DFT results

Q: What does r²SCAN + spin-orbit coupling give for n-type carriers in vacancy-ordered double perovskite rubidium hexabromotitanate(IV) (remark: The undoped crystal's own electrons and holes change the coefficient by 10 μV/K or more up to 10¹⁸ per cm³ at 900 K, and the second set's often at heavier doping and lower temperature too. Those values hang on the gap, and on giving electrons and holes the same relaxation time. r2SCAN usually makes a gap too narrow. HSE06 gives these bands a gap of 2.51 eV)?
A: The peak thermoelectric power factor per relaxation time at 300 K is 19 ×10¹⁰ W/(m K² s), the peak thermoelectric power factor per relaxation time at 600 K is 21 ×10¹⁰ W/(m K² s) and the peak thermoelectric power factor per relaxation time at 900 K is 20 ×10¹⁰ W/(m K² s).

Q: What does DFT (PBEsol) give for GdRu2Ge2 [I4/mmm]?
A: The ωp for majority-spin electrons is 3.3 eV, the majority-spin density of states at the Fermi level is 0.29 per eV per atom, the electron-phonon coupling strength in the majority-spin channel is 0.32, the transport EPC parameter in the majority spin channel is 0.36, the Drude plasma energy ħω_p in the minority-spin channel is 2.6 eV and the minority-spin density of states at the Fermi level is 0.31 per eV per atom.